Calculated properties

We ran LAK on neutral V_Hf in ordered Hf0.5Ti0.5NbSi2 (R3m, no. 160) (32-atom cell, from the pure elements) (remark: doubtful: it includes the strain energy of another functional's geometry) and found that its defect formation energy is 3.33 eV. When neutral Al_As in AlAs (32-atom cell, Al-rich) is calculated with DFT-PBEsol, the defect formation energy is 3.02 eV.